At the PBE level, Mg2Sn2As3 in R3m shows a cell volume per atom of 24.0 Å³/atom.
According to PET-OMat-S (machine-learned potential), a neutral H interstitial defect in Si7Ge6Sn in Cm (42-atom supercell, referenced to the pure elements) has a formation energy E_f of 1.10 eV.
According to PBE+D3(BJ), a sheet of Cd2PCl in P3m1 (1 layer) has an average nearest-neighbor distance of 2.549 Å, a height difference Δz between the highest and lowest atoms of 3.792 Å and an a-axis lattice constant of 4.307 Å.
According to PBE, a substitutional P impurity at the Ge site (site 1 of 3) in ordered PbSi1.5Ge2.5 in I-4m2 (4% P substitution) has an electronic density of states near the Fermi level (within about 0.4 eV) of 0.136 states/eV per atom.
At the HSE06@PBE level, a wurtzite AlP(10-10) slab (10.0 Å thin film) shows an electron affinity (EA) of 3.58 eV.
At the PBEsol level, a neutral vacant Nb site in TaNbC in P3m1 (27-atom supercell, referenced to the pure elements) shows a formation energy E_f of 5.37 eV.
At the PBE level, NbTe4 in P4/mcc shows a formation energy per atom of -0.32 eV/atom.
According to PBE, the (110) surface of Co in Fm-3m (6.2 Å film) has a surface energy per unit area of 2.45 J/m2. Measurements on Co (Fm-3m) find a mean surface energy of 2.282 J/m² (high temperature, near melting point).
According to PBEsol, ZnCd7S2Se2Te4 in Pm has an E_mix (ref. Cd4SSeTe2 and Zn4SSeTe2, both R3m) of -2.491 meV per atom.
At the CHGNet 0.3.0 (machine-learned potential) level, the (11-20) surface of ilmenite-type LiAsO3 in R-3 (4.8 Å film) shows a surface energy per unit area of 0.47 J/m2.
According to RPBE, BaSiN2 in Cmce (remark: doubtful: it includes the strain energy of another functional's geometry) has a formation energy per atom of -0.95 eV/atom.
According to PBE+D3(BJ), an atomically thin sheet of 4H-SnS2 (4L) has an average nearest-neighbor distance of 2.582 Å, a height difference Δz between the highest and lowest atoms of 20.50 Å and a mean layer spacing of 5.844 Å.
At the r2SCAN level, a neutral Mg antisite on the Ga site (next to 4 Ga and 4 K) in K2Mg3Ga3 in R3m (32-atom supercell, referenced to the pure elements) (remark: doubtful: it includes the strain energy of another functional's geometry) shows a formation energy E_f of -0.10 eV.
At the r2SCAN level, Li2HCl in R-3m shows a G_Hill of 18.17 GPa, an aggregate Young's modulus Y (VRH) of 45.88 GPa, a C11 of 67.19 GPa, a C12 of 26.28 GPa and a C13 of 9.29 GPa.
According to PBEsol, a neutral Ge antisite on the Si site (site 2 of 7) in ordered Ge0.3Si0.7 in R3m (40-atom simulation cell) has an average outward breathing displacement of the defect's nearest neighbours of 0.032 Å and a greatest distance moved by any host atom of 0.038 Å.
According to rev-vdW-DF2, an atomically thin sheet of ordered PtS0.5Se1.5 in P2/m (number of layers: 1) has a formation energy per atom of -0.35 eV/atom.
According to PBE+D3(BJ), an atomically thin sheet of Y2GeI2 in R-3m (3L) has an average nearest-neighbor distance of 2.979 Å, a height difference Δz between the highest and lowest atoms of 28.06 Å and a mean layer spacing of 10.47 Å.
According to SCAN, a neutral Co antisite on the Pd site in L12-ordered CoPd3 (32-atom simulation cell) (remark: doubtful: the cells may be in different spin or electronic states, so their differences needn't come from the stated change) has an electronic density of states near the Fermi level (within about 0.4 eV) of 1.001 states/eV per atom, a spin polarisation of the electronic states near the Fermi level of -57.24 %, a net spin magnetic moment per cell of 26.62 Bohr magnetons and a largest local magnetic moment (spin contribution) of 2.305 Bohr magnetons.
At the PBEsol level, an ordered Hf0.5Zr0.5Si(100) slab in P2_1/c (12.2 Å thin film) shows an average nearest-neighbor distance of 2.543 Å, a film thickness measured between the outermost atomic centers of 11.37 Å and a separation of the closest pair of atoms of 2.367 Å.
According to PBE+D3(BJ), a substitutional Mo impurity at the W site in WSnS2Se2 in P3m1 (site fraction 1/4) has an a-axis lattice constant of 3.425 Å, a cell length c of 12.31 Å, an average distance from the impurity site to the 6 nearest atoms of 2.524 Å and a relative change in volume per atom of -0.094 %.
At the PBE level, an atomically thin sheet of BiSbTe3 shows an electron affinity (EA) of 4.44 eV.
At the PBEsol level, the (100) surface of W2Mo3 in C2/m (12.8 Å film) shows a WF of 4.21 eV.
According to SevenNet-0 (machine-learned potential), BaPbSSe in R3m has a cell volume per atom of 32.0 Å³/atom.
At the HSE06 level, LaYH6O6 in P-6 shows a theoretical width of the largest electronic gap close to E_F of 5.463 eV and a theoretical highest occupied to lowest unoccupied eigenvalue gap of 5.463 eV.